Calculated properties

orthorhombic MnRhPdCu [Pma2, No. 28]
functional: r²SCAN
largest spin magnetic moment in an atom-centered sphere: 3.90 μ_B

Ca6PdBi2 [P-62m]
functional: r2SCAN+rVV10
d ln M/d ln V: 0.58
incompressibility K: 37.6 GPa

monoclinic FeSbO$_{2}$F$_{2}$ [C2/c, No. 15]
functional: r2SCAN+U
elastic tensor component C$_{46}$: -1.2 GPa

monoclinic EuSnI$_{4}$ [P2/m, No. 10]
functional: r2SCAN+rVV10
local magnetic moment on Eu: 6.92 μ_B

orthorhombic Ni$_{4}$PdPt$_{5}$ [Pmmm, No. 47]
functional: r²SCAN
Ni–Pt nearest-neighbor distance: 2.62 angstrom
d$_{NN}$(Pd–Pd): 2.72 angstrom

orthorhombic MgNi$_{2}$Ir [Cmmm, No. 65], Mössbauer hyperfine parameters of 193Ir
functional: r²SCAN
Ir Mössbauer isomer shift with respect to iridium metal: 0.75 mm/s

FrNp2O6 [P-1]
functional: r²SCAN
computed minimum direct band gap: 1.11 eV
computed E$_{g}$ (with SOC): 0.70 eV

benitoite-type BaO<sub>9</sub>Si<sub>3</sub>Sn
functional: r²SCAN
B/G ratio: 2.16
longitudinal acoustic velocity: 6.83 km/s
sound velocity v$_{T}$ (shear mode): 3.65 km/s
Debye velocity: 4.08 km/s
Debye temperature: 505 K
κ$_{min}$: 1.4 W/m·K

W4B3 [C2/m]
functional: r²SCAN
modulus of elasticity in shear: 159 GPa
Young's modulus E: 412 GPa
Poisson coefficient: 0.29
crystal density: 15.8 g/cm3
incompressibility K: 331 GPa
A^U: 0.58

orthorhombic CuZn$_{2}$Ga [Cmcm, No. 63]
functional: r²SCAN
spectral reflectance R(λ) at 450 nm: 75 %
spectral reflectance R(λ) at 550 nm: 74 %
spectral reflectance R(λ) at 633 nm: 70 %
spectral reflectance R(λ) at 650 nm: 69 %

Mo2Co6P3 [Pmmn]
functional: r²SCAN
local magnetic moment on Mo: 0.10 μ_B

Na3Cr3USe8 [R-3m]
functional: r²SCAN
electric field gradient (EFG) V$_{zz}$ at sodium nuclei: -0.27 ×10²¹ V/m²
quadrupole asymmetry parameter for sodium: 0.86
modulus of the sodium nuclear quadrupole coupling e²Qq/h: 0.673 MHz
highest Na NQR frequency: 0.375 MHz
electric field gradient (EFG) V$_{zz}$ at chromium nuclei: -1.39 ×10²¹ V/m²
quadrupole asymmetry parameter for chromium: 0.50

trigonal KNaPaF$_{6}$ [P-3, No. 147]
functional: r²SCAN
Pa–F nearest-neighbor distance: 2.24 angstrom
Na–F nearest-neighbor distance: 2.26 angstrom
K–F nearest-neighbor distance: 2.68 angstrom

tetragonal La$_{2}$OsO$_{5}$ [I4/m, No. 87]
functional: r2SCAN shifted to the HSE06 gap
real part of the refractive index at 589 nm with the electric field perpendicular to c: 2.36
n$_{c}$(589 nm): 2.85

trigonal AgZn$_{4}$Al$_{7}$ [P-3m1, No. 164]
functional: r²SCAN
mean atoms-in-molecules (AIM) charge on Ag: -0.65 e
mean atoms-in-molecules (AIM) charge on Zn: -0.46 e
mean atoms-in-molecules (AIM) charge on Al: 0.36 e

monoclinic MnOCl [P2$_{1}$/m, No. 11]
functional: r2SCAN+U+rVV10
electric field gradient (EFG) V$_{zz}$ at manganese nuclei: 1.27 ×10²¹ V/m²
quadrupole asymmetry parameter for manganese: 0.38
modulus of the manganese nuclear quadrupole coupling e²Qq/h: 10.1 MHz
highest Mn NQR frequency: 2.96 MHz
electric field gradient (EFG) V$_{zz}$ at oxygen nuclei: -5.05 ×10²¹ V/m²
quadrupole asymmetry parameter for oxygen: 0.64